Relaxed structures from a DFT study of the reaction TiCl4 → TiCl3* + Cl* (dissociative adsorption) on bare Au(111)

They can include metastable forms and reference structures, such as a clean host or a free molecule. Learned potentials proposed many of the starting structures, and made any amorphous part.

A slab (Au64Cl4Ti), relaxed in r2SCAN+rVV10 with the first 32 atoms held:
69
Lattice="11.5975 0 0 -5.7987 10.0437 0 0 0 27.5" pbc="T T F"
Au 0 1.674 6
Au 2.899 1.674 6
Au 5.799 1.674 6
Au 8.698 1.674 6
Au -1.45 4.185 6
Au 1.45 4.185 6
Au 4.349 4.185 6
Au 7.248 4.185 6
Au -2.899 6.696 6
Au 0 6.696 6
Au 2.899 6.696 6
Au 5.799 6.696 6
Au -4.349 9.207 6
Au -1.45 9.207 6
Au 1.45 9.207 6
Au 4.349 9.207 6
Au 1.45 0.837 8.367
Au 4.349 0.837 8.367
Au 7.248 0.837 8.367
Au 10.148 0.837 8.367
Au 0 3.348 8.367
Au 2.899 3.348 8.367
Au 5.799 3.348 8.367
Au 8.698 3.348 8.367
Au -1.45 5.859 8.367
Au 1.45 5.859 8.367
Au 4.349 5.859 8.367
Au 7.248 5.859 8.367
Au -2.899 8.37 8.367
Au 0 8.37 8.367
Au 2.899 8.37 8.367
Au 5.799 8.37 8.367
Au 2.892 0.002 10.716
Au 5.789 0.005 10.722
Au 8.687 0.001 10.716
Au 1.443 2.514 10.721
Au 4.343 2.515 10.718
Au 7.235 2.515 10.718
Au 10.136 2.514 10.721
Au -0.01 5.029 10.72
Au 2.895 5.028 10.717
Au 5.79 5.028 10.716
Au 8.684 5.029 10.717
Au -1.46 7.54 10.717
Au 1.442 7.539 10.716
Au 4.342 7.535 10.716
Au 7.238 7.535 10.716
Au 5.79 10.043 10.716
Au -0.015 1.67 13.09
Au 2.896 1.674 13.107
Au 5.784 1.683 13.128
Au 8.673 1.674 13.104
Au -1.471 4.195 13.091
Au 1.441 4.194 13.089
Au 4.342 4.191 13.113
Au 7.228 4.192 13.113
Au -2.916 6.708 13.112
Au -0.014 6.716 13.105
Au 2.889 6.708 13.111
Au 5.785 6.7 13.12
Au -4.358 9.206 13.109
Au -1.463 9.216 13.12
Au 1.434 9.215 13.118
Au 4.331 9.205 13.108
Cl -0.002 1.337 16.202
Cl -1.782 4.418 16.208
Cl 1.787 4.413 16.194
Ti 0.003 3.393 16.941
Cl 0.011 3.393 19.113

A slab (Au64Cl4Ti), relaxed in r2SCAN+rVV10 with the first 32 atoms held:
69
Lattice="11.5975 0 0 -5.7987 10.0437 0 0 0 27.5" pbc="T T F"
Au 0 1.674 6
Au 2.899 1.674 6
Au 5.799 1.674 6
Au 8.698 1.674 6
Au -1.45 4.185 6
Au 1.45 4.185 6
Au 4.349 4.185 6
Au 7.248 4.185 6
Au -2.899 6.696 6
Au 0 6.696 6
Au 2.899 6.696 6
Au 5.799 6.696 6
Au -4.349 9.207 6
Au -1.45 9.207 6
Au 1.45 9.207 6
Au 4.349 9.207 6
Au 1.45 0.837 8.367
Au 4.349 0.837 8.367
Au 7.248 0.837 8.367
Au 10.148 0.837 8.367
Au 0 3.348 8.367
Au 2.899 3.348 8.367
Au 5.799 3.348 8.367
Au 8.698 3.348 8.367
Au -1.45 5.859 8.367
Au 1.45 5.859 8.367
Au 4.349 5.859 8.367
Au 7.248 5.859 8.367
Au -2.899 8.37 8.367
Au 0 8.37 8.367
Au 2.899 8.37 8.367
Au 5.799 8.37 8.367
Au 2.888 0.008 10.717
Au 5.79 0.008 10.715
Au 8.691 0.004 10.715
Au 11.586 0.004 10.716
Au 1.441 2.514 10.717
Au 4.339 2.516 10.72
Au 7.238 2.514 10.716
Au 10.138 2.511 10.716
Au -0.007 5.026 10.72
Au 2.893 5.027 10.716
Au 5.787 5.027 10.717
Au 8.686 5.026 10.72
Au -1.459 7.541 10.719
Au 1.445 7.541 10.715
Au 4.339 7.54 10.716
Au 7.234 7.541 10.716
Au -0.009 1.675 13.109
Au 2.886 1.683 13.12
Au 5.784 1.682 13.115
Au 8.683 1.675 13.108
Au -1.463 4.185 13.09
Au 1.448 4.186 13.106
Au 4.336 4.191 13.117
Au 7.225 4.184 13.103
Au -2.917 6.708 13.09
Au -0.004 6.707 13.082
Au 2.892 6.702 13.11
Au 5.778 6.702 13.109
Au -4.365 9.219 13.11
Au -1.463 9.228 13.103
Au 1.441 9.22 13.106
Au 4.336 9.213 13.116
Cl -1.464 3.775 16.211
Cl -3.394 6.778 16.228
Cl 0.163 6.933 16.169
Ti -1.561 5.831 16.942
Cl -1.538 5.84 19.114

A slab (Au64Cl4Ti), relaxed in r2SCAN+rVV10 with the first 32 atoms held:
69
Lattice="11.5975 0 0 -5.7987 10.0437 0 0 0 27.5" pbc="T T F"
Au 0 1.674 6
Au 2.899 1.674 6
Au 5.799 1.674 6
Au 8.698 1.674 6
Au -1.45 4.185 6
Au 1.45 4.185 6
Au 4.349 4.185 6
Au 7.248 4.185 6
Au -2.899 6.696 6
Au 0 6.696 6
Au 2.899 6.696 6
Au 5.799 6.696 6
Au -4.349 9.207 6
Au -1.45 9.207 6
Au 1.45 9.207 6
Au 4.349 9.207 6
Au 1.45 0.837 8.367
Au 4.349 0.837 8.367
Au 7.248 0.837 8.367
Au 10.148 0.837 8.367
Au 0 3.348 8.367
Au 2.899 3.348 8.367
Au 5.799 3.348 8.367
Au 8.698 3.348 8.367
Au -1.45 5.859 8.367
Au 1.45 5.859 8.367
Au 4.349 5.859 8.367
Au 7.248 5.859 8.367
Au -2.899 8.37 8.367
Au 0 8.37 8.367
Au 2.899 8.37 8.367
Au 5.799 8.37 8.367
Au 2.887 0.004 10.716
Au 5.789 0.007 10.717
Au 8.692 0.004 10.715
Au 11.589 0.001 10.718
Au 1.442 2.513 10.716
Au 4.34 2.516 10.718
Au 7.238 2.516 10.717
Au 10.138 2.512 10.717
Au -0.009 5.027 10.72
Au 2.894 5.028 10.717
Au 5.79 5.03 10.716
Au 8.685 5.028 10.717
Au -1.463 7.541 10.717
Au 1.442 7.541 10.716
Au 4.344 7.54 10.718
Au 7.236 7.54 10.718
Au -0.011 1.672 13.103
Au 2.891 1.679 13.111
Au 5.785 1.681 13.113
Au 8.68 1.676 13.107
Au -1.47 4.188 13.09
Au 1.44 4.188 13.091
Au 4.344 4.191 13.108
Au 7.23 4.192 13.111
Au -2.923 6.707 13.106
Au -0.014 6.71 13.088
Au 2.894 6.71 13.102
Au 5.784 6.704 13.121
Au -4.36 9.213 13.122
Au -1.466 9.222 13.107
Au 1.439 9.221 13.107
Au 4.339 9.217 13.122
Cl -1.719 3.919 16.236
Cl 1.833 4.083 16.235
Cl -0.085 7.087 16.203
Ti 0.009 5.039 16.962
Cl 0.009 5.066 19.134

A slab (Au64Cl4Ti), relaxed in r2SCAN+rVV10 with the first 32 atoms held:
69
Lattice="11.5975 0 0 -5.7987 10.0437 0 0 0 27.5" pbc="T T F"
Au 0 1.674 6
Au 2.899 1.674 6
Au 5.799 1.674 6
Au 8.698 1.674 6
Au -1.45 4.185 6
Au 1.45 4.185 6
Au 4.349 4.185 6
Au 7.248 4.185 6
Au -2.899 6.696 6
Au 0 6.696 6
Au 2.899 6.696 6
Au 5.799 6.696 6
Au -4.349 9.207 6
Au -1.45 9.207 6
Au 1.45 9.207 6
Au 4.349 9.207 6
Au 1.45 0.837 8.367
Au 4.349 0.837 8.367
Au 7.248 0.837 8.367
Au 10.148 0.837 8.367
Au 0 3.348 8.367
Au 2.899 3.348 8.367
Au 5.799 3.348 8.367
Au 8.698 3.348 8.367
Au -1.45 5.859 8.367
Au 1.45 5.859 8.367
Au 4.349 5.859 8.367
Au 7.248 5.859 8.367
Au -2.899 8.37 8.367
Au 0 8.37 8.367
Au 2.899 8.37 8.367
Au 5.799 8.37 8.367
Au 2.89 0.006 10.717
Au 5.792 0.003 10.713
Au 8.689 0.001 10.715
Au 11.586 0.005 10.714
Au 1.441 2.516 10.717
Au 4.339 2.515 10.717
Au 7.238 2.512 10.716
Au 10.139 2.512 10.716
Au -0.005 5.026 10.716
Au 2.891 5.03 10.714
Au 5.786 5.028 10.717
Au 8.689 5.027 10.72
Au -1.456 7.54 10.716
Au 1.444 7.539 10.715
Au 4.338 7.54 10.715
Au 7.237 7.541 10.716
Au -0.007 1.676 13.108
Au 2.887 1.68 13.115
Au 5.782 1.675 13.106
Au 8.686 1.669 13.103
Au -1.456 4.187 13.089
Au 1.445 4.19 13.107
Au 4.331 4.191 13.107
Au 7.23 4.187 13.089
Au -2.912 6.709 13.089
Au -0.003 6.707 13.102
Au 2.888 6.703 13.114
Au 5.778 6.708 13.104
Au -4.364 9.22 13.107
Au -1.46 9.219 13.106
Au 1.437 9.213 13.113
Au 4.337 9.214 13.115
Cl -1.118 4.013 16.212
Cl 6.917 4 16.211
Cl -2.91 7.092 16.209
Ti -2.903 5.036 16.948
Cl -2.905 5.039 19.12

A slab (Au64Cl4Ti), relaxed in r2SCAN+rVV10 with the first 32 atoms held:
69
Lattice="11.5975 0 0 -5.7987 10.0437 0 0 0 27.5" pbc="T T F"
Au 0 1.674 6
Au 2.899 1.674 6
Au 5.799 1.674 6
Au 8.698 1.674 6
Au -1.45 4.185 6
Au 1.45 4.185 6
Au 4.349 4.185 6
Au 7.248 4.185 6
Au -2.899 6.696 6
Au 0 6.696 6
Au 2.899 6.696 6
Au 5.799 6.696 6
Au -4.349 9.207 6
Au -1.45 9.207 6
Au 1.45 9.207 6
Au 4.349 9.207 6
Au 1.45 0.837 8.367
Au 4.349 0.837 8.367
Au 7.248 0.837 8.367
Au 10.148 0.837 8.367
Au 0 3.348 8.367
Au 2.899 3.348 8.367
Au 5.799 3.348 8.367
Au 8.698 3.348 8.367
Au -1.45 5.859 8.367
Au 1.45 5.859 8.367
Au 4.349 5.859 8.367
Au 7.248 5.859 8.367
Au -2.899 8.37 8.367
Au 0 8.37 8.367
Au 2.899 8.37 8.367
Au 5.799 8.37 8.367
Au -1.447 2.518 10.747
Au 4.348 2.513 10.71
Au 7.239 2.516 10.704
Au -2.905 5.034 10.737
Au 2.887 5.017 10.724
Au 5.793 5.03 10.709
Au -1.462 7.534 10.702
Au 1.449 7.535 10.709
Au 4.351 7.528 10.71
Au 7.236 7.529 10.701
Au -5.793 10.038 10.732
Au -2.909 10.038 10.703
Au -0.017 10.039 10.724
Au 2.898 10.04 10.704
Au 1.43 2.514 10.752
Au -0.011 5.006 10.75
Au -0.014 1.484 13.091
Au 2.93 1.669 13.064
Au 5.791 1.658 13.129
Au 8.646 1.654 13.06
Au 4.389 4.179 13.128
Au 7.177 4.175 13.128
Au -1.629 4.282 13.1
Au 1.593 4.269 13.094
Au 0.008 6.732 13.058
Au 2.908 6.74 13.126
Au 5.768 6.684 13.125
Au 1.431 9.216 13.118
Au 4.298 9.161 13.12
Au -2.934 6.747 13.165
Au -4.344 9.162 13.164
Au -1.448 9.213 13.155
Cl -0.046 3.341 14.946
Ti -2.942 8.381 15.456
Cl 2.792 0.38 16.259
Cl 6.952 7.312 16.328
Cl -1.134 7.429 16.264

A slab (Au64Cl4Ti), relaxed in r2SCAN+rVV10 with the first 32 atoms held:
69
Lattice="11.5975 0 0 -5.7987 10.0437 0 0 0 27.5" pbc="T T F"
Au 0 1.674 6
Au 2.899 1.674 6
Au 5.799 1.674 6
Au 8.698 1.674 6
Au -1.45 4.185 6
Au 1.45 4.185 6
Au 4.349 4.185 6
Au 7.248 4.185 6
Au -2.899 6.696 6
Au 0 6.696 6
Au 2.899 6.696 6
Au 5.799 6.696 6
Au -4.349 9.207 6
Au -1.45 9.207 6
Au 1.45 9.207 6
Au 4.349 9.207 6
Au 1.45 0.837 8.367
Au 4.349 0.837 8.367
Au 7.248 0.837 8.367
Au 10.148 0.837 8.367
Au 0 3.348 8.367
Au 2.899 3.348 8.367
Au 5.799 3.348 8.367
Au 8.698 3.348 8.367
Au -1.45 5.859 8.367
Au 1.45 5.859 8.367
Au 4.349 5.859 8.367
Au 7.248 5.859 8.367
Au -2.899 8.37 8.367
Au 0 8.37 8.367
Au 2.899 8.37 8.367
Au 5.799 8.37 8.367
Au 2.887 0.004 10.708
Au 5.8 0.002 10.709
Au 11.585 0.001 10.705
Au 1.43 2.499 10.722
Au 4.347 2.516 10.708
Au 7.26 2.499 10.718
Au 10.143 2.514 10.723
Au -2.893 5.029 10.746
Au -0.012 5.03 10.746
Au 2.897 5.026 10.702
Au 5.783 5.032 10.7
Au -1.454 7.521 10.748
Au 1.441 7.535 10.734
Au 7.249 7.529 10.726
Au 4.343 7.558 10.715
Au 2.9 10.038 10.701
Au 7.191 4.178 13.047
Au 2.906 1.684 13.111
Au 5.774 1.688 13.113
Au -1.457 4.018 13.083
Au 1.481 4.164 13.068
Au 4.339 4.174 13.124
Au 2.946 6.683 13.111
Au 5.737 6.694 13.12
Au -3.059 6.779 13.099
Au 0.146 6.786 13.1
Au -4.368 9.251 13.114
Au -1.462 9.251 13.065
Au 1.452 9.259 13.129
Au 0.014 1.634 13.172
Au 8.66 1.627 13.154
Au 4.354 9.204 13.173
Cl -1.463 5.865 14.965
Ti 9.88 0.721 15.464
Cl 0.306 1 16.269
Cl 8.691 2.37 16.296
Cl 3.254 8.944 16.354

A slab (Au64Cl4Ti), relaxed in r2SCAN+rVV10 with the first 32 atoms held:
69
Lattice="11.5975 0 0 -5.7987 10.0437 0 0 0 27.5" pbc="T T F"
Au 0 1.674 6
Au 2.899 1.674 6
Au 5.799 1.674 6
Au 8.698 1.674 6
Au -1.45 4.185 6
Au 1.45 4.185 6
Au 4.349 4.185 6
Au 7.248 4.185 6
Au -2.899 6.696 6
Au 0 6.696 6
Au 2.899 6.696 6
Au 5.799 6.696 6
Au -4.349 9.207 6
Au -1.45 9.207 6
Au 1.45 9.207 6
Au 4.349 9.207 6
Au 1.45 0.837 8.367
Au 4.349 0.837 8.367
Au 7.248 0.837 8.367
Au 10.148 0.837 8.367
Au 0 3.348 8.367
Au 2.899 3.348 8.367
Au 5.799 3.348 8.367
Au 8.698 3.348 8.367
Au -1.45 5.859 8.367
Au 1.45 5.859 8.367
Au 4.349 5.859 8.367
Au 7.248 5.859 8.367
Au -2.899 8.37 8.367
Au 0 8.37 8.367
Au 2.899 8.37 8.367
Au 5.799 8.37 8.367
Au 2.897 0.004 10.714
Au 5.79 0.006 10.712
Au 8.705 0.007 10.745
Au 11.581 0.008 10.745
Au 1.438 2.507 10.728
Au 4.345 2.52 10.707
Au 7.25 2.509 10.733
Au 0.002 5.025 10.701
Au 2.901 5.021 10.71
Au 5.788 5.021 10.708
Au 8.687 5.024 10.703
Au -4.343 7.521 10.717
Au -1.458 7.536 10.713
Au 1.435 7.522 10.718
Au 4.348 7.545 10.723
Au 10.14 2.513 10.757
Au 2.943 1.671 13.129
Au 5.741 1.676 13.132
Au 0.14 1.757 13.093
Au 8.541 1.763 13.099
Au -1.444 4.237 13.093
Au 1.485 4.221 13.114
Au 4.339 4.187 13.136
Au 7.197 4.226 13.121
Au 2.868 6.658 13.112
Au 5.819 6.659 13.122
Au 4.344 9.038 13.096
Au -4.321 9.184 13.068
Au -1.456 9.217 13.127
Au 1.405 9.182 13.067
Au -2.906 6.698 13.174
Au -0.022 6.709 13.163
Cl 10.118 0.852 14.971
Ti -1.449 5.837 15.448
Cl 8.625 4.471 16.238
Cl 0.467 5.135 16.26
Cl -1.825 7.804 16.338

A slab (Au64Cl4Ti), relaxed in r2SCAN+rVV10 with the first 32 atoms held:
69
Lattice="11.5975 0 0 -5.7987 10.0437 0 0 0 27.5" pbc="T T F"
Au 0 1.674 6
Au 2.899 1.674 6
Au 5.799 1.674 6
Au 8.698 1.674 6
Au -1.45 4.185 6
Au 1.45 4.185 6
Au 4.349 4.185 6
Au 7.248 4.185 6
Au -2.899 6.696 6
Au 0 6.696 6
Au 2.899 6.696 6
Au 5.799 6.696 6
Au -4.349 9.207 6
Au -1.45 9.207 6
Au 1.45 9.207 6
Au 4.349 9.207 6
Au 1.45 0.837 8.367
Au 4.349 0.837 8.367
Au 7.248 0.837 8.367
Au 10.148 0.837 8.367
Au 0 3.348 8.367
Au 2.899 3.348 8.367
Au 5.799 3.348 8.367
Au 8.698 3.348 8.367
Au -1.45 5.859 8.367
Au 1.45 5.859 8.367
Au 4.349 5.859 8.367
Au 7.248 5.859 8.367
Au -2.899 8.37 8.367
Au 0 8.37 8.367
Au 2.899 8.37 8.367
Au 5.799 8.37 8.367
Au 1.445 2.515 10.703
Au 4.337 2.515 10.706
Au 7.258 2.516 10.75
Au 10.135 2.518 10.748
Au -0.006 5.035 10.733
Au 2.894 5.032 10.706
Au 5.803 5.018 10.725
Au -1.45 7.534 10.7
Au 1.454 7.531 10.703
Au 4.34 7.53 10.706
Au 7.239 7.537 10.71
Au -2.893 10.039 10.721
Au 0.001 10.037 10.707
Au 2.884 10.039 10.735
Au 5.79 10.042 10.704
Au 8.698 5.008 10.753
Au 8.694 1.484 13.089
Au 0.032 1.652 13.068
Au 2.889 1.659 13.123
Au 5.749 1.67 13.053
Au 1.506 4.172 13.117
Au 4.292 4.179 13.126
Au -1.285 4.274 13.104
Au 7.087 4.275 13.1
Au -2.925 6.731 13.063
Au 2.918 6.684 13.121
Au 5.773 6.744 13.128
Au -4.347 9.219 13.124
Au -1.473 9.213 13.15
Au 4.381 9.161 13.121
Au 0.021 6.737 13.15
Au 1.42 9.153 13.177
Cl 8.688 3.337 14.948
Ti -0.128 8.243 15.452
Cl -1.973 7.357 16.244
Cl 5.837 0.238 16.252
Cl 1.536 7.114 16.331
